Calculated properties

We ran r²SCAN+rVV10 on polar orthorhombic (Pca21) HfO2 with Sr on 6.25% of the cation sites and Ta on 12.5% of the cation sites (no applied stress, one SQS realization with cell contents Hf26Ta4Sr2O64) and found that its effective coordination number of Ta is 6.4, its mean bond length of Ta is 2.040 Å, its effective coordination number of Hf is 6.6, its mean bond length of Hf is 2.129 Å, its effective coordination number of Sr is 6.9 and its mean bond length of Sr is 2.386 Å.